First-principles data

Boltzmann equation in the hybrid HSE06 run on tetragonal tin vanadium oxide SnVO4 (I4_1md), temperature: 300 finished: mean ratio of phonon linewidth to phonon frequency at 300 K from the Boltzmann equation with HSE06 force constants = 16.60 %
HSE06 hybrid DFT run on tetragonal barium strontium titanium oxide Ba2SrTi2O7 (I4/mmm) finished: computed smallest valence-to-conduction band separation at the same k-point = 3.63 eV, computed band gap including spin-orbit coupling = 3.48 eV, volumetric mass density = 5.74 g/cc, energy above the convex hull of competing phases = 22 meV/atom
r2SCAN meta-GGA run on Mg2Pd3Sb (P-3m1), (11-20) surface finished: work function Φ = 4.2 eV
r2SCAN+rVV10 run on Ag2ZnGeTe4 (I-4) finished: largest principal value of the r2SCAN BTE lattice thermal conductivity tensor at 300 K = 1.21 W/(m K)
r2SCAN meta-GGA run on TaGeSi (P3212) finished: electron-phonon resistivity at 300 K = 47 μΩ cm; vs observed: TaGeSi (P6222): resistivity 60 μΩ cm (298 K)
r2SCAN meta-GGA run on orthorhombic Zn2SiO5 (Imm2) finished: net magnetization = 0.0 μ_B/atom
r2SCAN meta-GGA run on orthorhombic LaCu3 intermetallic (Cmcm) finished: atomic volume = 18 Å^3/atom
HSEsol run on stannite Cu2ZnSiTe4 (I-42m) finished: computed band gap = 1.1 eV; vs observed: band gap 1.47 eV (tetragonal)